Computed values

| crystal | system | method | remark | result |
|---|---|---|---|---|
| OH-covered monoclinic HfO2(-111) (2.3 terminal OH nm⁻², 2.3 bridging OH nm⁻²) | band of the Mo-O stretch of O bonded to Mo (the lower in wavenumber of 2 such; one mode per cell) at the reacting site after the step O-H* + MoOCl4 → O-MoOCl3* + HCl, cell area 1.3 nm² | GGA-PBEsol | such values missed their lab check in r2SCAN+rVV10; other bonds also changed, which the equation doesn't show; the product may have lower forms | harmonic wavenumber 911 cm-1 |
| β-phase Si3N4 (0001) surface with areal densities of 6.0 NH2/nm² and 6.0 NH/nm² | band of the umbrella of CH3 bonded to N (2 modes per cell) at the reacting site before the step N-Hf(NH2)(NEtMe)2* + NH3 → N-Hf(NH2)2(NEtMe)* + HNEtMe (earlier: Hf(NEtMe)4 binds at N-H and loses NEtMe as HNEtMe, then NH3 replaces the grafted group's NEtMe with NH2, releasing HNEtMe), cell area 1.5 nm² | rev-vdW-DF2 | such values missed their lab check in r2SCAN+rVV10 | harmonic wavenumber (intensity-weighted mean) 1395 cm-1 |